Simulation summary

Within HSE06 ΔSCF on r²SCAN+rVV10 geometries, a Hf atom (in C7H12HfNO; bonded to O, N and 5 C, and to 3 O of the surface) of the adsorbed product of the step O-Hf(C5H5)(NMe2)2* + H2O → O-Hf(C5H5)(NMe2)(OH)* + HNMe2 (earlier: HfCp(NMe2)3 binds at O-H and loses NMe2 as HNMe2) on hydroxylated monoclinic HfO$_{2}$ (001) facet with 7.6 μ-OH groups per nm² (coverage = 0.95/nm2) (remark: its lab check passed, but had no case like this; the product may have lower forms; less sure for a transition metal in a compound) is found to have a Hf 4f7/2 relative binding energy (substrate line set to zero) of 0.14 eV.